Computed values

Q: What does r2SCAN+rVV10 give for the band of the skeletal bend at C bonded to three C and Hf (3 modes per cell) at the reacting site after the step O-H* + Hf(MeCp)2Me(OMe) → O-Hf(MeCp)2(OMe)* + CH4 on alpha-cristobalite SiO2 (101) surface carrying 4.9 × 10¹⁴ single silanols/cm² (computational cell 1.6 nm² in area) (remark: the product may have lower forms)?
A: The portion of the band attributable to the stated motion is 49 %.